scheelite lanthanum niobate, (001)-oriented surface, thickness t = 5.9 Å by r²SCAN -> ionization energy 7.05 eV
CoGa3 in P42/mnm, #136 by GGA-PBE -> average DOS within approximately ±0.4 eV of the Fermi level 0.353 states/eV per atom
CoHfNiSi2 in P4/nmm, #129, (100)-oriented surface, thickness t = 7.4 Å by GGA-PBEsol -> E_surf 2.69 J m-2
InGaSb2 in C222 by GGA-PBE -> volume 26.8 Å^3/atom
ordered Hf0.5Zr0.5S2 in C2/m, #12, free-standing 2D crystal, 1L by LDA -> ionization energy 6.54 eV
MoN2Ti in P-3m1, #164 by GGA-PBEsol -> volume 9.6 Å^3/atom
ordered Hg0.4Zn0.6S0.4Te0.6 in Cm, #8, substitutional Cu on the Zn site (site 1 of 3), 1 of 9 replaced by MACE-MPA-0 (machine-learned potential) -> ΔE_sub 0.83 eV
anatase HfO2 in I41/amd, (110) surface, 7.1 Å film by GGA-PBE -> CBM depth below vacuum 2.61 eV [measured: HfO2 (phase not stated): electron affinity = 2.7 eV]
BiSbTe3 in P2/m, #10, free-standing 2D crystal, N = 2 layers by LDA (remark: doubtful: differences from other cells or methods may come from unequal k-meshes, smearings or other settings) -> cleavage energy 0.37 J m-2
La2MnSb4 in P-4m2, #115, neutral interstitial La, 28-atom supercell by r²SCAN -> average DOS within approximately ±0.4 eV of the Fermi level 0.304 states/eV per atom, total spin moment m_s of the cell 0.000 μB, maximum site-projected spin moment 4.055 μB
CuPt-ordered GaAs0.5Sb0.5, substitutional Si on the As site, 1 of 7 replaced by GGA-PBEsol -> average DOS within approximately ±0.4 eV of the Fermi level 0.127 states/eV per atom
C3HfNbTa in Imm2, #44, (010)-oriented surface, thickness t = 9.0 Å by GGA-PBE -> average DOS within approximately ±0.2 eV of the Fermi level 0.220 states/eV per atom
Bi2SeTe2 in R-3m, #166, free-standing 2D crystal, N = 2 layers by PBE0@PBE -> theoretical smallest valence-to-conduction band gap at the same k-point 1.277 eV [measured: Bi2SeTe2 (R-3m): band gap = 0.3 eV (n-type)]
titanium orthosilicate in F-43m, #216, neutral Ti vacancy defect, 24-atom supercell by GGA-PBEsol -> total spin moment m_s of the cell 4 μB, maximum site-projected spin moment 0.617 μB
ordered In0.5Al0.5P in Pmc21, #26, (010)-oriented surface, thickness t = 6.9 Å by HSE06@PBE (remark: doubtful: the step to a band edge, which was taken from another method's bands, may not hold here) -> ionization energy 5.86 eV
LiAgReI6 in R3, sheet, 1 layer by HSE06@PBE -> total magnetic moment per atom 0.33 μB per atom
1T-tin diselenide in P-3m1, #164, free-standing 2D crystal, N = 2 layers by PET-OMat-S+D3(BJ) (machine-learned potential) -> cleavage energy 0.39 J m-2
Co4Fe5Ni in P4/mmm, #123 by GGA-PBEsol -> ΔH_f 0.00 eV/atom
AuInSn2, (110) thin film, thickness: approx. 7 Å, indexing: ordered cell, substitution: Pd for outermost In by WC (remark: doubtful) -> average DOS within approximately ±0.2 eV of the Fermi level 0.515 states/eV per atom
Au3CuSn4 in C2/m, #12, (100)-oriented surface, thickness t = 10.8 Å by revPBE+D3(BJ) (remark: doubtful: it includes the strain energy of another functional's geometry) -> E_surf 1.49 J m-2
Co2AgCu in Cm by SevenNet-0 (machine-learned potential) (remark: doubtful: it relaxed to a cell whose proportions differ from the given one's by over 8%) -> isotropic shear modulus μ (Hill approximation) 29.71 GPa, isotropic Young's modulus in the Voigt–Reuss–Hill (VRH) scheme 82.91 GPa, Poisson's ratio (Hill) 0.396, longitudinal sound speed in the polycrystalline material 4.331 km s⁻¹, transverse acoustic velocity v_T in polycrystalline form 1.800 km s⁻¹, θ_D from the mean sound velocity 257.2 K
stishovite (SiO2) in P42/mnm, Bi substituting for Si, 1 in 8 by GGA-PBE -> ΔE_sub 9.11 eV
As2BGa in P3m1, #156 by GGA-PBE -> average DOS within approximately ±0.4 eV of the Fermi level 0.069 states/eV per atom
NbS3SeW in C2/m, #12, free-standing 2D crystal, 1L by rev-vdW-DF2 -> average DOS within approximately ±0.2 eV of the Fermi level 0.577 states/eV per atom